r²SCAN predicts that trigonal Sc2AuGa3 in #156 (remark: without LO-TO splitting) has a maximum zone-center phonon frequency (no LO-TO splitting) of 246 cm^-1.
HISS predicts that Fr2MoOBr5 in I4mm (remark: without LO-TO splitting) has a maximum zone-center phonon frequency (no LO-TO splitting) of 1059 cm^-1.
PBEsol+D3(BJ)-ATM predicts that tetragonal In2Al2NAs3 in #115 (remark: without LO-TO splitting) has a maximum zone-center phonon frequency (no LO-TO splitting) of 427 cm^-1.
PET-MAD-S 1.6 (machine-learned potential) predicts that MgCd2Zn2Se5 in I-4m2 (remark: without LO-TO splitting) has a maximum zone-center phonon frequency (no LO-TO splitting) of 321 cm^-1.